DFT results

* Sc5YN6 [P-3m1]: DFT-LDA (remark: doubtful: it includes the strain energy of another functional's geometry) E_f -2.26 eV atom⁻¹
* TiGaSi [Cmcm], +0.8% uniaxial strain along [010]: r2SCAN meta-GGA electronic DOS in a window of about ±0.2 eV centered on the Fermi energy 0.492 states/eV per atom, energy difference ΔE with respect to the unstrained lattice 0.476 meV per atom, uniaxial stress (+ tensile, − compressive) 1.184 GPa
* LuCoBN [P4/nmm]: MS1 V/N 10.7 A^3/atom
* ordered Ge0.75Si0.25 [P3m1], biaxially strained by +2% in the (0001) plane, cell otherwise fixed: DFT (PBEsol) calculated band gap 0.00 eV
* TaNbWMo [I4/mmm], biaxial ε∥ = -1.5%, (001) plane: DFT (PBEsol) (remark: without LO-TO splitting) highest optical phonon frequency at Γ 257 cm⁻¹
* ordered Zr0.5Ti1.5N [Imma], at 2 gigapascals: r2SCAN+D3(BJ) V/N 13.0 A^3/atom
* ordered Mg0.8Zn0.2O [Immm]: r2SCAN meta-GGA E_f -2.75 eV atom⁻¹
* CuPN2 [I-42d], -0.8% biaxial strain in the (110) plane: DFT-LDA calculated band gap 1.84 eV
* BaSrHf3O8 [Cm]: r2SCAN+D3(BJ) E_f -3.63 eV atom⁻¹
* rhombohedral trinickel carbide, biaxial ε∥ = -1%, (10-10) plane: DFT (PBEsol) V/N 9.4 A^3/atom
* BaAl2Te4 [I422]: TPSS calculated smallest valence-to-conduction band gap at the same k-point 1.935 eV
* VSeTe [C2/m]: DFT (PBEsol) E_f -0.52 eV atom⁻¹
* V5Cr [P4/mmm]: r2SCAN meta-GGA (remark: without LO-TO splitting) highest optical phonon frequency at Γ 286 cm⁻¹
* Ti2Ru3AgAl2 [P4/mmm]: DFT (PBEsol) elastic tensor component C33 258.8 GPa, elastic tensor component C44 95.01 GPa, Hill-averaged Poisson ratio 0.286, polycrystalline P-wave velocity 6.226 km s⁻¹, transverse acoustic velocity vT in polycrystalline form 3.407 km s⁻¹, Debye temperature from elastic wave velocities 466.5 K
* Sr2SnO2Se2 [C2/m]: r2SCAN+D3(BJ)-ATM (remark: doubtful: it includes the strain energy of another functional's geometry) E_f -2.14 eV atom⁻¹
* Ir2PdLi3 [Cmmm]: DFT-LDA (remark: doubtful: it includes the strain energy of another functional's geometry) E_f 0.05 eV atom⁻¹
* CdSn2Se3 [P-3m1]: DFT (PBEsol) electronic DOS in a window of about ±0.2 eV centered on the Fermi energy 0.034 states/eV per atom
* NaKPdC2 [P3m1]: r2SCAN meta-GGA E_f -0.06 eV atom⁻¹
* CdSe [R3m]: r2SCAN+D3(BJ) (remark: doubtful) average ε∞ 6.431, polarization-averaged long-wavelength refractive index 2.536; vs observed: CdSe (phase not stated): electronic permittivity 6.2 (optical frequency), refractive index 2.45 (wavelength 1-8 um)
* LuH2I [R-3m]: r2SCAN+D3(BJ) hole effective mass mh* harmonically averaged over directions 0.376 m0
* NbCo2Zn [Fm-3m]: DFT (PBEsol) frequency of the lowest Γ-point optical mode (negative values denote imaginary frequencies) 204.5 cm⁻¹
* Sc2HfCu [P4/mmm], +1% uniaxial strain along [001]: r2SCAN meta-GGA frequency of the lowest Γ-point optical mode (negative values denote imaginary frequencies) 102.3 cm⁻¹
* La6P4SeS [C2/m]: BEEF-vdW V/N 27.7 A^3/atom
* AuCu2In [P4/mmm]: DFT (PBEsol) V/N 15.0 A^3/atom